DFT results

| formula | method | remark | forward barrier Ea,fwd, referenced to the adsorbed reactant [eV] |
|---|---|---|---|
| BHN(CH3)2* dissociation into N(CH3)2* and BH* on Mo(110) | optB88-vdW//rev-vdW-DF2 | the same calculation in rev-vdW-DF2 missed its lab check | 1.34 |
| CH3NC(CH3)NCH* dissociation into CH3CNCH3* and HCN* on Ru(10-11) | optB88-vdW//rev-vdW-DF2 | the same calculation in rev-vdW-DF2 missed its lab check | 0.65 |
| dissociation of adsorbed CH3CH2C into adsorbed CH3CHC and H on Rh(211) | r²SCAN+rVV10//rev-vdW-DF2 | the same calculation in rev-vdW-DF2 missed its lab check; the slab's lower magnetic state isn't used | 0.56 |